First-principles data

ThTlTe2Br (P21/m), (001) surface, 9.1 Å film
functional: PBEsol
E_surf: 0.11 J/m2

Rb2AgNbS4 (Fddd), (010) facet, 16.9 Å film
functional: rev-vdW-DF2
remark: doubtful: it includes the strain energy of another functional's geometry
E_surf: 0.30 J/m2

SrHSBr (P63mc), (11-20) facet, 7.0 Å film
functional: PBEsol
E_surf: 0.33 J/m2

VSiSb (P4/nmm), (100) surface, 5.3 Å film
functional: PBEsol
E_surf: 1.85 J/m2

AuAg2S2 (I4/mmm), (101) facet, 10.8 Å film
functional: SCAN+rVV10
remark: doubtful: it includes the strain energy of another functional's geometry
E_surf: 0.51 J/m2

MgLaY (I4mm), (100) surface, 3.7 Å film
functional: PET-MAD-S 1.6 (machine-learned potential)
E_surf: 0.94 J/m2

Ba3MgGe2 (Ibam), (010) surface, 23.0 Å film
functional: HSE12+SOC
remark: doubtful: it includes the strain energy of another functional's geometry
E_surf: 0.41 J/m2

Nb3Ru4Cu (I4/mmm), (100) facet, 8.8 Å film
functional: PET-MAD-S 1.6 (machine-learned potential)
E_surf: 2.44 J/m2

GaO (P41212), (001) facet, 11.2 Å film
functional: WC
remark: doubtful: it includes the strain energy of another functional's geometry
E_surf: 1.64 J/m2

Mg2LaPt2 (I4/mmm), (100) facet, 8.1 Å film
functional: PBEsol
E_surf: 1.17 J/m2

BaPd2Ge (R-3m), (11-20) facet, 6.5 Å film
functional: r²SCAN
E_surf: 0.86 J/m2

HgZn4Se2Te3 (R3m), (11-20) surface, 4.2 Å film
functional: MACE-MPA-0 (machine-learned potential)
E_surf: 0.12 J/m2